Computed values

ZrO₂ (space group Pca2₁), Nb-for-Zr substitution (Nb_Zr)
functional: HSE06 hybrid DFT
minimum Nb–O interatomic distance in charge state -4: 2.10 Å
magnitude of the Nb displacement from its lattice site for defect charge -4: 0.62 Å
minimum Nb–O interatomic distance in charge state -5: 2.10 Å
magnitude of the Nb displacement from its lattice site for defect charge -5: 0.65 Å

cubic Sc₂O₃ (space group Ia-3), Nb-for-Sc substitution (Nb_Sc), at the 8a Wyckoff position with 6 O nearest neighbours, average distance 2.12 Å
functional: DD-RSH-CAM
minimum Nb–O interatomic distance in charge state +2: 1.98 Å
magnitude of the Nb displacement from its lattice site for defect charge +2: 0.00 Å
minimum Nb–O interatomic distance in charge state +1: 2.06 Å
magnitude of the Nb displacement from its lattice site for defect charge +1: 0.00 Å
minimum Nb–O interatomic distance in charge state 0: 2.13 Å
magnitude of the Nb displacement from its lattice site for defect charge 0: 0.00 Å